DFT results

## pyrite-type tin dioxide, Lu atom occupying a Sn lattice site, 1 in 8
HSE06 results
remark: doubtful: it includes the strain energy of another functional's geometry
energy of substitution: -2.4 eV